formula & space group & system & method & remark & result \\
\hline
titanium(III) nitride (TiN) & Fm-3m & under [221] uniaxial tensile stress & r²SCAN & past the first instability in r2SCAN & true stress in tension at 12.5% strain 45.5 GPa \\
the gas-phase oxidative addition Cu(hfac) + CH3OH → CuH(CH3O)(hfac) & - & hfac: hexafluoroacetylacetonate & PW6B95-D3(BJ)//ωB97X-D3(BJ) & the same calculation in ωB97M-V missed its lab check on transition metals' reaction enthalpies; a species has a lower, rearranged form & molar reaction enthalpy ΔrH at T = 298 K 121.8 kJ/mol \\
intermediate of the gas-phase ligand exchange Hf(N(CH3)2)4 + BCl3 → Hf(N(CH3)2)3Cl + BCl2N(CH3)2 & - & singlet state, after bond formation but before bond cleavage & r2SCAN-D4//ωB97X-D3(BJ) & not checked against measurements & H(298 K) − ΣH(free reactants, 298 K) -185.1 kJ/mol \\
polar orthorhombic (Pca21) Hf0.5Zr0.5O2 with Eu on 6.25% of the cation sites and compensating vacancies on 1.56% of the O sites & - & fully relaxed, one Hf15Zr15Eu2O63 SQS, uniform switching through the tetragonal P4_2/nmc structure & r²SCAN & the same calculation in r2SCAN+rVV10 missed its lab check; the tetragonal structure is distorted; real films switch at far lower fields & theoretical intrinsic coercivity from the steepest slope of the polarization-reversal path, forward 11.9 MV/cm; intrinsic coercive field for backward switching, from the steepest slope of the energy path 7.6 MV/cm \\
[Sn(C10H12N2O8)]²⁻ in aqueous solution & - & roughly trigonal prismatic, singlet, ligand bound by 2 amine N and 4 carboxyl O; ligand, in any protonation state: ethylenediaminetetraacetate & B3LYP-D4/C-PCM with no outer waters & - & ZPE 619.5 kJ/mol; coordination number of the Sn center 6 \\
amorphous InGaZnO_x (In/Ga/Zn molar ratio 2/3/1) & - & O atom (bonded to 2 In and 1 Ga; 2.94 Å from the defect) at an O vacancy holding two H (charge +2; as one H on metal and a hydroxyl; the missing O was bonded to 2 In and 2 Ga; nearest metals Ga at 1.9 Å, Ga at 2.4 Å, In at 2.5 Å, In at 3.0 Å and In at 3.4 Å) & r²SCAN & such values missed their lab check; a learned potential made the glass & C_Q(¹⁷O) 4.98 MHz; asymmetry parameter of the nuclear quadrupole interaction 0.07 \\
one V atom on free-standing monolayer 1H-MoTe2 with one Te vacancy in the upper face & - & - & RPBE on r2SCAN+rVV10 geometries & not checked against measurements; the top is a crossing of two electronic states; from below, a trap on the path costs more to leave; assumes that the spin changes freely; leaving the opening costs more & Eb(top→bottom) through the sheet, referenced to the landing site 2.70 eV; crossing barrier from the lower face to the upper face, with the landed adatom as initial state 0.36 eV \\
α-quartz SiO2 & P3221 & P on Si's site next to interstitial O, net spin 0 μB at charge +1 and 1 μB at charge 0, in a metastable form at charge 0 & HSE06 & a lower electronic state was found; such values missed their lab check & Franck–Condon energy EFC in final charge state +1, from the ground-state geometry of initial charge state 0 3.65 eV \\
HfN(100) + 14.7 F/nm² (adsorbed on the bare surface) & - & removal of one surface atom as HfF4(g), periodic surface cell, 0.81 nm² in area & rev-vdW-DF2//r2SCAN+rVV10 & not checked against measurements; a rebuilt layer, which a real surface needn't reach; an upper bound; r2SCAN+rVV10's magnetism here may be an artefact & energy cost of removal at the easiest site found, with any ligands abstracted from the surface 2.75 eV \\
zircon-type hafnium(IV) silicate & - & F–N complex (F(O)–N(O)), lowest-energy configuration for each charge state & DD-r2SCAN & not checked against measurements & relaxation volume of the defect with charge +1, electron chemical potential at the VBM 3.7 Å³; relaxation volume at charge +1, Fermi level at the bottom of the conduction band 7.6 Å³ \\
splitting of adsorbed CN into adsorbed carbon and adsorbed N on Al-terminated Ni2Al3(10-11) & - & - & RPBE//rev-vdW-DF2 & - & activation energy from the adsorbed reactant 1.64 eV \\
OsAl & Pm-3m & Pt incorporated on the Os sublattice (Pt(Os)), Δμi ≤ 0 and vacancy E_f ≥ 0 as the only bounds on the rich limits, no limits from other compounds & RPBE on r2SCAN geometries & not checked against measurements & solution energy of Pt under Os-rich conditions, relative to bulk Pt -1.55 eV; solution energy of Pt under Al-rich conditions, relative to bulk Pt -2.28 eV \\
monoclinic ZrO2 & P21/c & Os on Zr's site, charge -3, spin 1/2, about C1 symmetry, nucleus: O with 1 Os at 2.01 Å and 3 Zr at 2.09 to 2.24 Å, 2.01 Å from the atom with the most spin & HSE06 & this charge is never the stable one; the sign means little, as η is near 1 & CQ(¹⁷O) 1.81 MHz; nuclear quadrupole coupling asymmetry η 0.97 \\
amorphous InGaZnO_x (In/Ga/Zn molar ratio 1/1/4) & - & Zn atom (bonded to 4 O; 3.92 Å from the defect) at an O vacancy (charge 0; the missing O was bonded to 3 Zn; nearest metals Zn at 1.6 Å, Zn at 1.7 Å, Zn at 2.1 Å, Zn at 3.0 Å and Zn at 3.0 Å) & r²SCAN & such values missed their lab check; a learned potential made the glass & ⁶⁷Zn quadrupolar coupling constant C_Q -12.9 MHz; asymmetry parameter of the nuclear quadrupole interaction 0.19 \\
Al(CH3)2 adsorbed on Al-terminated Al3Ta(110) precovered with 17.2 Al per nm² & - & 1.4 nm² cell & rev-vdW-DF2 & - & minimum Al-Al bond length between adsorbate and surface 2.84 Å; Al-C bond length of the adsorbed species 1.99 Å; C-H bond length of the adsorbed species 1.10 Å \\
Si0.5Ge0.5(100) fully covered by OH–Si–Ge–H dimers, with the adsorbates on alternating sides of the row & - & etch step (*Ge)2(*GeH)Si(OH) + HF(g) → (*Ge)2SiF(OH) + *GeH2 (HF breaking the Si-Ge dimer bond), Si site with initial bond lengths Si-O 1.66 Å and Si-Ge 2.39, 2.39, 2.46 Å, breaking the 2.46 Å bond, 1.22 nm² cell & rev-vdW-DF2//r2SCAN+rVV10 & r2SCAN+rVV10 missed its lab check on barriers; one random arrangement of the alloy & activation energy Ea with respect to the adsorbed reactant state 1.50 eV; barrier height relative to the separated reactants 0.87 eV; Ea (reverse) 2.15 eV \\